Computed values

formula & symmetry & case & functional & result \\
\hline
CuZnVO4 & Cmcm, No. 63 & - & PBEsol & bulk modulus 143 GPa \\
Ba2MgIn3 & Cm, No. 8 & under 1 GPa pressure & HSE12s+SOC & volume 32.2 Å³/atom \\
Mg2RuGa3 & R-3m & -2% biaxial strain in the (0001) plane & r2SCAN & strain normal to the (0001) plane 1.097 % \\
Ge4Sn3C & Pm, No. 6 & - & PBEsol & energy of formation 0.34 eV/atom \\
β-SbO2 & - & - & r2SCAN & lowest optical phonon at the zone centre (negative if imaginary) 88.73 cm⁻¹; mean lattice thermal conductivity at 300 K 10.82 W/(m K); mean lattice thermal conductivity at 300 K with a single isotope of each element 10.86 W/(m K) \\
Rb2TlTaSe4 & I-42m & - & r2SCAN & mean electron mass 1.05 m_e \\
Zn4Si3GeN8 & P1 & - & r2SCAN & longest distance from Si to its first shell of neighbours 1.759 Å \\
NiCuSn4 & P4/mmm, No. 123 & - & TM & computed band gap 0.00 eV \\